Simulation summary

crystal & space group & theory & compression modulus [GPa] \\
\hline
Y3CuSe6 (yttrium copper selenide) & P-1, triclinic & N12 & 50 \\